First-principles data

At the DFT (PBEsol) level, LaPt5Ge3 (Cmcm) shows a magnetic moment of 0.00 μB per atom.
At the r²SCAN+rVV10 level, Pd7B3 (#186) shows a magnetic moment of 0.00 μB per atom.
At the r²SCAN+rVV10 level, GdH2Cl (#166) shows a magnetic moment of 0.00 μB per atom.
According to r2SCAN meta-GGA, Pd4GeSi (Pnma) has a magnetic moment of 0.00 μB per atom.
According to r²SCAN+rVV10, AsTe (#225) has a magnetic moment of 0.00 μB per atom.
At the r²SCAN+U level, FeLa2LiO6 (#148) shows a magnetic moment of 0.00 μB per atom.
At the r²SCAN+U level, Mo15CrY16O48 (#2) shows a magnetic moment of 0.00 μB per atom.
According to r2SCAN meta-GGA, MnHg7Cu16Ge8S32 (#8) (remark: the magnetic order is undecided) has a magnetic moment of 0.08 μB per atom.
At the HSE06 hybrid DFT level, Ta12Ag3CsO32 (#16) shows a magnetic moment of 0.00 μB per atom.
According to r2SCAN meta-GGA, InAu11Sr (#12) has a magnetic moment of 0.00 μB per atom.
At the r²SCAN+rVV10 level, Sc4Se5S (#12) shows a magnetic moment of 0.00 μB per atom.
At the r²SCANh level, Mo2WSc18O36 (#147) shows a magnetic moment of 0.00 μB per atom.
According to r²SCAN+U, Cs3BaCu4S8O32 (#1) (remark: the magnetic order is undecided) has a magnetic moment of 0.06 μB per atom.
At the HSE06 hybrid DFT level, Ta3InO9 (#15) shows a magnetic moment of 0.00 μB per atom.
According to r²SCAN+rVV10, Zn8Te7Se (F-43m) has a magnetic moment of 0.00 μB per atom.
At the r2SCAN meta-GGA level, TcSn8Al15O32 (#1) shows a magnetic moment of 0.07 μB per atom.
At the r²SCANh level, SnZn15Ge16As8P24 (#1) shows a magnetic moment of 0.00 μB per atom.
According to r2SCAN meta-GGA, BaMgSn2 (Pnma) has a magnetic moment of 0.00 μB per atom.
According to r²SCAN+rVV10, In4Se3S2 (#12) has a magnetic moment of 0.00 μB per atom.
According to HSE06 hybrid DFT, Ca23Ge4VO32 (Cmmm) (remark: the magnetic order is undecided) has a magnetic moment of 0.05 μB per atom.
At the HSE06 hybrid DFT level, BaGe2 (Pnma) shows a magnetic moment of 0.00 μB per atom.
According to r2SCAN meta-GGA, BiAl2Se4 (P4/nnc) has a magnetic moment of 0.00 μB per atom.
According to r²SCAN+rVV10, BiCa4Br5 (#65) has a magnetic moment of 0.00 μB per atom.
According to r2SCAN meta-GGA, Pt3Er5 (#193) (remark: 4f moments left out) has a magnetic moment of 0.00 μB per atom.